First-principles data

compound & case & method & remark & segregation energy from a substitutional site in bulk Al (negative if bound) (most stable site) [eV] \\
\hline
Ga at the Σ3 (112)[1-10] symmetric tilt grain boundary in fcc Al & one solute atom per 0.78 nm² & r2SCAN meta-GGA & this method missed its lab check & -0.18 \\
interfacial Ga in the Al(111)/Ti-TiN(111) coincidence interface (Ti-terminated TiN) & one solute atom per 0.90 nm², matched at 13:12 surface cells, rotated by 16.1°, TiN strained by -1.7% and -1.7% & RPBE & not checked against measurements; an idealized interface, with no sites tried inside the TiN & -0.22 \\